Simulation summary

[DFT-LDA] SiZn [P21/m]: average DOS within approximately ±0.2 eV of the Fermi level = 0.221 states/eV per atom